DFT results

crystal; space group; case; theory; remark; result; lab value
high-pressure clinoenstatite (MgSiO3); C2/c; -; hybrid DFT (HSE06); -; "shortest distance from Mg to its first shell of neighbours 1.992 Å; longest distance from Mg to its first shell of neighbours 2.391 Å"; -
Hf1 Na2 S3 Se1 Zn1; Cm; -; DFT (r2SCAN); -; "lowest optical phonon at the zone centre (negative if imaginary) 66.83 cm⁻¹; mean electronic relative permittivity 4.108; long-wavelength refractive index (mean over directions) 2.027"; -
Hf2N2Te; P63/mmc; -; HISS; -; theoretical band gap 0.00 eV; -
CuZnGe; F-43m; -; AM05; -; energy of formation 0.01 eV/atom; -
YScInGaN4; Pm; -; PET-MAD-S 1.6 (machine-learned potential); -; bulk modulus 136 GPa; -
Pt2AgCu; P4mm; -; EAM (force field); without LO-TO splitting; top optical phonon 208 cm-1; -
CdBi2SiN4; I-42m; at 10 GPa; hybrid DFT (HSE06); -; lowest optical phonon at the zone centre (negative if imaginary) -67.77 cm⁻¹; -
Nb1 Si6 Ta1 Zr1; P2; -; SCAN; -; density of states within about 0.2 eV of the Fermi level 0.209 states/eV per atom; -
Ge1 Pb4 S3 Se2; I4mm; -; DFT (LDA); -; energy of formation -0.50 eV/atom; -
calcium metagermanate perovskite; Pnma; uniaxial strain ∥ [001]: +1%; DFT-PBEsol; -; static permittivity 20.0; CaGeO3 (perovskite, Pnma): static permittivity 25 (approximate, decompressed high-pressure phase, infrared reflectivity)
O2 Pb1 V1; R-3m; uniaxial strain ∥ [11-20]: -1%; SevenNet-l3i5 (machine-learned potential); -; volume 15.5 Å³/atom; -
Ca2NBr (calcium nitride bromide); R3m; -; GW (G0W0 from r²SCAN); -; theoretical smallest direct gap 3.739 eV; -
Al3 As3 Ga2 Sb2; Imm2; -; vdW-DF3-opt1; -; theoretical smallest direct gap 0.589 eV; -
O5 Pt2 S1 Si2; Cm; -; rVV10; doubtful: the cell and its end members may not have kept one structure; energy of mixing from PtSiS3 and PtSiO3 in the C2/m structure 137.9 meV/atom; -
YZrPt; P4/nmm; -; DFT (r2SCAN); -; resistivity times mean free path, ρλ (along c) 16.65 10⁻¹⁶ Ω m²; -
Cd4 S5 Se3 Zn4; P3m1; -; PET-MAD-S 1.6 (machine-learned potential); -; "lowest optical phonon at the zone centre (negative if imaginary) 20.09 cm⁻¹; mean lattice thermal conductivity at 300 K 3.769 W/(m K); lattice thermal conductivity across the c axis at 300 K 4.155 W/(m K); lattice thermal conductivity along the c axis at 300 K 2.997 W/(m K); mean lattice thermal conductivity at 300 K with a single isotope of each element 3.863 W/(m K)"; -